r²SCAN predicts that the 36 In atoms in a-InZnO (In:Zn = 1:1) (undefected host, quenched structure no. 7) (remark: such values missed their lab check, which had only other elements; a learned potential made the glass) has a mean absolute ¹¹⁵In quadrupolar coupling constant C_Q over all sites of 200 MHz, a mean absolute ¹¹⁵In quadrupolar coupling constant C_Q over the 21 sites coordinated by 5 O atoms of 203 MHz and a mean absolute ¹¹⁵In quadrupolar coupling constant C_Q over the 13 sites coordinated by 6 O atoms of 196 MHz.